First-principles data

crystal  case  theory  remark  quadrupole coupling eQVzz/h of ²⁵Mg [MHz]  net spin on the atom (in its Voronoi cell) [electrons]
MgO  gallium–hydrogen defect pair (Ga_Mg–Hᵢ), charge -1, spin 1/2, about C3v symmetry, nucleus: Mg with 6 O at 1.94 to 2.13 Å, 4.21 Å from the atom with the most spin, mean of 3 alike  PBEsol on HSE06 geometries  this charge is never the stable one  -9.06  0.003